Within hybrid DFT (HSE06), N incorporated on the O sublattice in monoclinic zirconium dioxide [P2<sub>1</sub>/c, monoclinic] (on the O site with 3 Zr neighbours at a mean 2.09 Å, net spin 0 μB at charge +3 and 1 μB at charge +2, in a metastable form at charge +2) (remark: one charge is never the lowest (negative U); the spin is unsure; a lower electronic state was found; one vibration describes it poorly; such values missed their lab check) is found to have a dimensionless Huang–Rhys coupling constant S for the defect relaxing in charge state +3 from its charge +2 geometry of 26, an effective phonon energy ħΩ in charge state +3, along the +3/+2 configuration coordinate of 73 meV and an effective phonon energy ħΩ in charge state +2, along the +3/+2 configuration coordinate of 35 meV.